Calculated properties

According to r2SCAN, Ag3 Sn1 Y2 (#69) has a R(450 nm) of 39 %, a R(550 nm) of 48 %, a R(633 nm) of 55 % and a R(650 nm) of 56 %.
According to r2SCAN, Al2 Ni1 Ti6 (#189) has a σ$_{abs}$/V for a small spherical nanoparticle in water at λ = 400–700 nm of 14 μm²/μm³ and a σ$_{abs}$/V for a small spherical nanoparticle in water at λ = 700–1350 nm of 4.8 μm²/μm³.